Formula  Case  Theory  Remark  Result
hydroxylated hexagonal La2O3(0001) (10.0 OH/nm²)  surface O atom (bonded to 3 La, and to Mo of the adsorbate; 0.8 Å below the adsorbate-free surface's top heavy atom) beside intact adsorbed MoO2Cl2, coverage 0.83 per nm²  r2SCAN on r2SCAN+rVV10 geometries  one of several forms of this termination; the surface is metastable, as it has a lower form; partly dissociated, with a bond stretched by over 18%; a bond of the surface opens  Bader charge of O (ground state) -1.17 e
surface-hydroxylated m-HfO2(001) (7.6 OH_br/nm²)  surface O atom (bonded to Hf, and to Hf of the adsorbate; 0.7 Å above the adsorbate-free surface's top heavy atom) beside the adsorbed product of the step O-H* + (O)2HfCl2* → (O)3HfCl* + HCl (earlier: HfCl4 binds at O-H and loses Cl as HCl, then the grafted group loses Cl as HCl to another O-H), coverage 0.95 per nm²  r2SCAN on r2SCAN+rVV10 geometries  the product may have lower forms  Bader charge of O (ground state) -1.22 e; Bader charge of O (with the core hole, counting its charge) -0.73 e
α-cristobalite SiO2(101) with 4.9 single silanols per nm²  O atom (in C3H9O4Si; bonded to 2 O) of the adsorbed product of the step O-SiMe2(OMe)* + O3 → O-SiMe(OMe)(OOOMe)* (earlier: SiMe2(OMe)2 binds at O-H and loses OMe as MeOH), coverage 0.61 per nm²  r2SCAN on r2SCAN+rVV10 geometries  the product may have lower forms  Bader charge of O (ground state) -0.06 e